At the DFT-r2SCAN level, Ni$_{12}$SiSb$_{3}$ in P4/mmm shows a bulk modulus of 197 GPa.